rev-vdW-DF2 predicts that the RuO(CH$_2$CHCHCH$_2$)* fragmentation step giving RuO* + CH$_2$CHCHCH$_2$* on an Ru(10-11) slab (remark: this method puts whole depositions too far uphill) has a reaction energy for separately adsorbed reactants and products of -0.12 eV.
RPBE//r2SCAN+rVV10 gives the reaction O-Hf(NEt2)3* + H → O-Hf(NEt2)2(NEtCHMe)* + H2 (hydrogen abstraction by a radical; following O-H* + Hf(NEt2)4 → O-Hf(NEt2)3* + HNEt2; the grafted Hf is bonded to one O and one OH of the surface) on SiO$_2$(101) surface (α-cristobalite) bearing 4.9 OH/nm² as single silanols (1.63 nm² cell) (remark: not checked against measurements) a ΔE$_{rxn}$ from the separated reactants to the separated products of -0.83 eV, a reaction energy from separated reactants to adsorbed products, before desorption of -0.77 eV and a desorption energy of the volatile product of -0.05 eV.
r2SCAN+rVV10//rev-vdW-DF2 gives the surface reaction CH$_3$OH(ads) + Br(ads) → CH$_3$O(ads) + HBr(ads) on Mo(111) (remark: not checked against measurements) a reaction energy for separately adsorbed reactants and products of 1.53 eV.
RPBE//r2SCAN+rVV10 gives the etch step (*Br)2(*O)3AlBr → the surface without it + AlBr3(g) (AlBr3 leaving; once the site has reacted with 3 HBr) on pristine α-Al$_2$O$_3$(0001) (1.37 nm² cell) (remark: not checked against measurements; other bonds change too) a ΔE$_{rxn}$ (to separated products) of 4.17 eV.
r2SCAN+rVV10 gives the etch step (*Si)2SiBr2 + H(g) → (*Si)SiHBr2 + *Si• (H• breaking the Si-Si back bond; once the site has reacted with 1 Br2) on Si(100)-(2×1):Br with one Br on each dimer atom (1.18 nm² cell) (remark: not checked against measurements; includes the strain of a crowded layer; one ligand starts as a bridge to another atom; other bonds change too) a ΔE$_{rxn}$ (separated reactants → product) of -1.86 eV.
r2SCAN+rVV10//rev-vdW-DF2 gives the reaction Rh(cyclo[CH2CH2CHCHCH2CHCHCH])(acac)* → Rh(acac)* + cyclo[CH2CH2CHCHCH2CHCHCH]* on Rh(211) (acac: acetylacetonate) (remark: this method puts whole depositions too far uphill; the slab's lower magnetic state isn't used) a reaction energy for separately adsorbed reactants and products of -0.24 eV.